Formula; Case; Theory; Remark; Energy of the initial state relative to the neutral passivated site alone and HCl in the gas [eV]; Energy of the transition state relative to the neutral passivated site alone and HCl in the gas [eV]; Energy of the final state relative to the neutral passivated site alone and HCl in the gas [eV]; Reaction energy from separated reactants to separated products [eV]
Si dangling bond back-bonded to one Ge, one O and one Si near the interface of HfO2/SiO2 on Si0.75Ge0.25(001) pseudomorphically strained to Si; 0.6 Å into the Si0.75Ge0.25 from interface 1, the upper (001) face of Si0.75Ge0.25 against SiO2, total charge 0, reaction: Si-H + HCl → Si-Cl + H2; r2SCAN+rVV10; "one path at one site in one model; an end point may not be fully relaxed; not checked against measurements"; -1.01; 1.61; -0.57; -0.68
threefold-coordinated Si atom (C_3≡Si•) near the interface of SiO2 on polar 4H-SiC faces; 0.8 Å into the 4H-SiC from interface 1, the Si face, (0001), of 4H-SiC against SiO2, total charge 0, reaction: Si-H + HCl → Si-Cl + H2; HISS; "one path at one site in one model; not checked against measurements"; 0.55; 2.26; 0.86; 0.74